Q: What does MACE-MPA-0 (machine-learned potential) give for Ni<sub>6</sub>CoMn (R-3m)?
A: The elastic stiffness constant C<sub>11</sub> is 326.8 GPa, the elastic stiffness constant C<sub>12</sub> is 146.2 GPa, the elastic stiffness constant C<sub>13</sub> is 89.35 GPa, the elastic stiffness constant C<sub>33</sub> is 369.8 GPa and the elastic stiffness constant C<sub>44</sub> is 39.41 GPa.

Q: What does SevenNet-l3i5+D3(BJ) (machine-learned potential) give for CSi<sub>3</sub>O<sub>8</sub> (P3m1)?
A: The formation enthalpy is -2.19 eV per atom.

Task: estimate the DFT (LDA) result for CsCl-type RuSi (Pm-3m).
Answer: cell volume per atom 12.2 Å^3/atom

Task: estimate the HSE03 result for FeBr<sub>3</sub> (R-3) (-1.2% biaxial strain in the (0001) plane).
Answer: magnetic moment 0.00 μ_B/atom

Task: estimate the DFT-PBE result for TaRbO<sub>3</sub> (R3m).
Answer: total-energy difference E − E_Amm2 0.21 meV/atom

Task: estimate the DFT-PBE result for CdCo<sub>22</sub>B<sub>6</sub> (Fm-3m).
Answer: unit-cell edge length a 10.50 Å

Task: estimate the DFT-r2SCAN result for Lu<sub>2</sub>BiLaO<sub>6</sub> (P-3m1).
Answer: formation enthalpy -3.09 eV per atom

Q: What does PET-OMAD-S (machine-learned potential) give for Cd<sub>4</sub>ZrCaSb<sub>4</sub> (P2/m) (remark: doubtful: it relaxed to a cell whose proportions differ from the given one's by over 8%)?
A: The G<sub>H</sub> is 11.35 GPa and the E<sub>VRH</sub> is 31.77 GPa.

Q: What does GW (G0W0@PBE) give for ZnSiN2 (P3m1)?
A: The calculated E<sub>g</sub> is 1.55 eV.

Task: estimate the DFT-PBE result for Li3GeC2 (Imm2).
Answer: cell volume per atom 15.6 Å^3/atom

Q: What does DFT-PBEsol give for FeCoB (Ima2) (-0.8% biaxial strain in the (001) plane)?
A: The maximum first-shell bond length around boron is 2.130 Å and the out-of-plane strain normal to (001) is 0.689 %.

Task: estimate the DFT-PBE result for a sheet of HfSnS2Se2 (-1.5% uniaxial strain in its plane, at right angles to a shortest lattice vector) (remark: doubtful).
Answer: vacuum work function 5.88 eV

Q: What does PET-MAD-S 1.6 (machine-learned potential) give for NbGe<sub>2</sub> (I4/mmm)?
A: The formation enthalpy is -0.22 eV per atom.
In the lab, NbGe2 (hexagonal, P6222) shows a formation enthalpy of -87.1 kJ/mol (298 K, derived from disproportionation temperature and thermodynamic data).

Q: What does DFT-PBEsol give for Ca2ScPO6 (I4/m)?
A: The cell volume per atom is 10.4 Å^3/atom.

Q: What does MACE-MPA-0 (machine-learned potential) give for GaIn<sub>2</sub>PSb<sub>2</sub> (Imm2)?
A: The G<sub>H</sub> is 21.37 GPa and the E<sub>VRH</sub> is 55.94 GPa.

Task: estimate the PBE+D3 result for SiO<sub>2</sub> (P3<sub>1</sub>21) (+2.4% biaxial strain in the (0001) plane).
Answer: strain energy per atom 4.148 meV/atom and average in-plane stress (tensile positive) 2.105 GPa